Computed values

indium gallium oxide (amorphous, 1 In per 1 Ga), Ga atom (bonded to 5 O; to 4 O without the defect; 2.54 Å from the defect) at interstitial H (charge -1; as a hydroxyl; nearest metals Ga at 2.5 Å, In at 2.6 Å, Ga at 2.8 Å, In at 3.2 Å and In at 3.3 Å)
functional: DFT (r2SCAN)
remark: such values missed their lab check; a learned potential made the glass; metals trap two of the electrons, and in HSE06 such forms are almost never as stable as charge +1
NQCC C_Q for Ga-71: -22.0 MHz
electric field gradient asymmetry parameter: 0.14

amorphous InGaZnO_x (In/Ga/Zn molar ratio 1/1/4), Ga atom (bonded to 4 O; 2.31 Å from the defect) at interstitial H (charge -1; as H on metal; nearest metals Ga at 1.5 Å, Ga at 2.3 Å, Zn at 2.5 Å, Zn at 3.0 Å and Ga at 3.1 Å)
functional: DFT (r2SCAN)
remark: such values missed their lab check; a learned potential made the glass; usually not the lowest form at this charge
NQCC C_Q for Ga-71: -9.9 MHz
electric field gradient asymmetry parameter: 0.67

Ga2O3 in the amorphous phase, Ga atom (bonded to 5 O; 3.85 Å from the defect) at an O vacancy (charge 0; the missing O was bonded to 3 Ga; nearest metals Ga at 1.7 Å, Ga at 1.9 Å, Ga at 3.1 Å, Ga at 3.2 Å and Ga at 3.7 Å)
functional: LAK on r²SCAN geometries
remark: such values missed their lab check; a learned potential made the glass; includes a lasting rearrangement of the glass
NQCC C_Q for Ga-71: 9.2 MHz

a-InGaZnO4 (cooling rate 270 K/ps), Ga atom (bonded to 5 O at 1.84 to 2.15 Å) (the higher in coupling of 2 such), defect-free quenched configuration #3
functional: DFT (r2SCAN)
remark: such values missed their lab check; a learned potential made the glass; the sign means little, as η is near 1
NQCC C_Q for Ga-71: -9.2 MHz
electric field gradient asymmetry parameter: 0.92

amorphous InGaZnO_x (In/Ga/Zn molar ratio 4/1/1), Ga atom (bonded to 4 O; 2.71 Å from the defect) at an O vacancy holding one H (charge -1; as H on metal; the missing O was bonded to 3 In and 1 Ga; nearest metals In at 1.6 Å, In at 1.7 Å, In at 2.5 Å, In at 3.3 Å and In at 3.4 Å)
functional: DFT (r2SCAN)
remark: such values missed their lab check; a learned potential made the glass; it may ionize in a larger cell; metals trap two of the electrons, and in HSE06 such forms are almost never as stable as charge +1
NQCC C_Q for Ga-71: 22.0 MHz
electric field gradient asymmetry parameter: 0.30

indium gallium oxide (amorphous, 1 In per 5 Ga), Ga atom (bonded to 5 O at 1.92 to 2.03 Å), defect-free quenched configuration #1
functional: r²SCAN with semicore states
remark: such values missed their lab check; a learned potential made the glass
NQCC C_Q for Ga-71: 21.5 MHz

amorphous InGaZnO_x (In/Ga/Zn molar ratio 2/1/2), Ga atom (bonded to 4 O; 3.23 Å from the defect) at an O vacancy (charge +2; the missing O was bonded to 2 In, 1 Ga and 1 Zn; nearest metals Ga at 2.1 Å, Zn at 2.4 Å, In at 2.4 Å, In at 2.6 Å and Ga at 3.2 Å)
functional: LAK on r²SCAN geometries
remark: such values missed their lab check; a learned potential made the glass
NQCC C_Q for Ga-71: -23.5 MHz

gallium zinc oxide (amorphous, 5 Ga per 1 Zn), Ga atom (bonded to 5 O; 3.28 Å from the defect) at an O vacancy (charge 0; the missing O was bonded to 2 Ga and 2 Zn; nearest metals Zn at 1.6 Å, Ga at 1.6 Å, Zn at 2.2 Å, Ga at 2.3 Å and Ga at 3.2 Å)
functional: HSE06 on r²SCAN geometries
remark: such values missed their lab check; a learned potential made the glass
NQCC C_Q for Ga-71: -22.6 MHz

amorphous InGaZnO_x (In/Ga/Zn molar ratio 1/1/2), Ga atom (bonded to 4 O; 3.10 Å from the defect) at an O vacancy holding one H (charge -1; as H on metal; the missing O was bonded to 1 In and 2 Zn; nearest metals Zn at 1.6 Å, Zn at 1.9 Å, In at 2.0 Å, Zn at 3.0 Å and Zn at 3.1 Å)
functional: DFT (r2SCAN)
remark: such values missed their lab check; a learned potential made the glass; it may ionize in a larger cell; metals trap two of the electrons, and in HSE06 such forms are almost never as stable as charge +1
NQCC C_Q for Ga-71: 12.9 MHz
electric field gradient asymmetry parameter: 0.52

amorphous InGaZnO_x (In/Ga/Zn molar ratio 2/1/1), Ga atom (neighbours O at 1.82, 1.83, 1.86 and 1.92 Å; nearest metal Zn at 3.03 Å; 2.09 Å from the defect) at an O vacancy (charge +2; the missing O was bonded to 1 In, 2 Ga and 1 Zn; nearest metals Ga at 2.1 Å, Ga at 2.2 Å, In at 2.7 Å, Ga at 3.0 Å and Zn at 3.1 Å)
functional: DFT (r2SCAN)
remark: such values missed their lab check; a learned potential made the glass; includes a lasting rearrangement of the glass
NQCC C_Q for Ga-71: 12.1 MHz
electric field gradient asymmetry parameter: 0.56

amorphous InGaZnO_x (In/Ga/Zn molar ratio 1/3/2), Ga atom (with a share of the trapped electrons; neighbours O at 1.89, 1.91, 2.04 and 2.10 Å; nearest metal Ga at 2.45 Å; 2.42 Å from the defect) at interstitial H (charge -1; as a hydroxyl; nearest metals Ga at 2.4 Å, Zn at 2.7 Å, Ga at 2.9 Å, In at 3.1 Å and In at 3.2 Å)
functional: DFT (r2SCAN)
remark: such values missed their lab check; a learned potential made the glass; metals trap two of the electrons, and in HSE06 such forms are almost never as stable as charge +1; includes a lasting rearrangement of the glass
NQCC C_Q for Ga-71: -18.4 MHz
electric field gradient asymmetry parameter: 0.66

amorphous InGaZnO_x (In/Ga/Zn molar ratio 1/2/1), Ga atom (bonded to 4 O; 3.54 Å from the defect) at an O vacancy (charge 0; the missing O was bonded to 1 In and 2 Ga; nearest metals In at 1.6 Å, Ga at 1.7 Å, Ga at 2.1 Å, Ga at 3.5 Å and Ga at 3.7 Å)
functional: DFT (r2SCAN)
remark: such values missed their lab check; a learned potential made the glass
NQCC C_Q for Ga-71: 15.8 MHz
electric field gradient asymmetry parameter: 0.68

amorphous Ga-Zn oxide (Ga:Zn = 1:1), Ga atom (bonded to 4 O; 3.49 Å from the defect) at interstitial H (charge -1; as H on metal; nearest metals Zn at 1.6 Å, Ga at 2.6 Å, Zn at 2.6 Å, Zn at 3.0 Å and Ga at 3.1 Å)
functional: LAK on r²SCAN geometries
remark: such values missed their lab check; a learned potential made the glass; usually not the lowest form at this charge
NQCC C_Q for Ga-71: -16.2 MHz